Simulation summary

Formula & Symmetry & Case & measured & Functional & Remark & Result \\
\hline
AlAgCs2Cl6 & Fm-3m, No. 225 & tin substituting for aluminum, 1 in every 4 substituted & - & DFT (r2SCAN) & - & computed widest gap near the Fermi level 2.120 eV; computed gap between filled and empty levels 0.072 eV \\
BiTlSe2 & R-3m, No. 166 & neutral thallium-site vacancy, 28-atom cell, μ_i = μ_i(pure element) & - & PET-OMat-S (machine-learned potential) & - & defect formation energy 0.9 eV \\
W2NbTaS7O & Cm, No. 8 & - & - & PET-MAD-S 1.6 (machine-learned potential) & - & highest zone-centre vibration of the computed cell 587.2 cm⁻¹ \\
Pb3S2Se & P-3m1 & (11-20) surface, 8.6 Å film & - & DFT (PBE) & - & ionization potential 4.7 eV \\
TiMoC & P3m1 & O substituting for C, 25% O & - & rSCAN & - & density of states within about 0.4 eV of the Fermi level 0.441 states/eV per atom \\
NiPt2 & P-3m1, No. 164 & (0001) surface plane, 19.4 Å thick film & - & WC & doubtful: it includes the strain energy of another functional's geometry & surface energy 1.6 J/m² \\
MoNi3 & Pmmn & (100) surface, 6.3 Å film & - & DFT (PBEsol) & - & density of states within about 0.2 eV of the Fermi level 1.004 states/eV per atom \\
ordered PdSe0.25S1.75 & R3, No. 146 & - & - & PET-OMAD-S (machine-learned potential) & doubtful: the cell and its end members may not have kept one structure & energy of mixing from PdSe2 and PdS2 in the Pa-3 structure 8.141 meV/atom \\
GaAlNAs & P3m1 & Be substituting for Al, under -1% of biaxial strain in the (0001) plane (on the ordered crystal's own axes), 1 in 9 & - & DFT (PBEsol) & - & density of states within about 0.4 eV of the Fermi level 0.145 states/eV per atom \\
AlN & - & (10-10) surface plane, 13.5 Å thick film & AlN (P63mc): electron affinity 1.9 eV & DFT (r2SCAN) & - & electron affinity 2.6 eV \\
ordered InTe0.5Se0.5 & P63mc, No. 186 & tin substituting for indium (next to 1 In and 3 Se), 1 in every 16 substituted & - & HSEsol & - & computed gap between filled and empty levels 0.000 eV \\
ordered Zr0.5Hf0.5N & P-6m2, No. 187 & - & - & DFT (PBEsol) & - & density of states within about 0.4 eV of the Fermi level 0.262 states/eV per atom \\
Ca3SiO & Imma, No. 74 & neutral silicon-site vacancy, simulation box of 30 atoms & - & DFT (PBE) & - & net spin moment of the cell 0.000 μB; largest spin moment on one atom 0.000 μB \\
Sc2SiGeO7 & Cm & - & - & revPBE & doubtful & hole mass (harmonic mean over directions) 3.211 m_e \\
Ag & R-3m & (10-11) surface, 7.4 Å film & Ag (phase not stated): work function 4.43 eV (approximate, surface-state dependent, photoelectric effect) & DFT (r2SCAN) & - & work function 4.4 eV \\
InSbSeTe2 & R3m, No. 160 & - & - & PBE+D3(BJ) & - & lattice constant a 4.189 Å; lattice constant c 28.73 Å; density 6.513 g/cm³; mean distance to the nearest neighbour 2.929 Å; mean spacing of the layers 9.578 Å \\